[HSE06] wurtzite aluminium nitride in P6₃mc, S–Si defect pair (S_N–Si_Al), charge +1, spin 1/2, about Cs symmetry, nucleus: N with 1 Si at 1.78 Å and 3 Al at 1.93 Å, 1.78 Å from the atom with the most spin: ¹⁴N isotropic hyperfine coupling constant = 27.5 MHz, ¹⁴N anisotropic hyperfine constant b (A∥ = a + 2b) = 1.93 MHz, quadrupolar coupling constant CQ for nitrogen-14 = 1.01 MHz, ηQ = 0.50, N↑ − N↓ in the atom's Voronoi cell = 0.050 electrons, integrated s spin density inside the atomic PAW sphere = 0.009 electrons